Compound; Symmetry; System; Functional; Result
Al₆P₅As; P4̄m2; uniaxial strain ε = -0.8% along [001]; PET-MAD-S 1.6 (machine-learned potential); "mean phonon thermal conductivity κph at a temperature of 300 K 56.81 W/(m K); lattice thermal conductivity perpendicular to the c axis at 300 K 66.56 W/(m K); lattice thermal conductivity κL along c at 300 K 37.29 W/(m K); direction-averaged lattice contribution to the thermal conductivity at 300 K with every element isotopically pure 56.81 W/(m K)"
Zr3S2Se2Te2; P3m1; -; rVV10; average volume per atom 26.8 Å³ per atom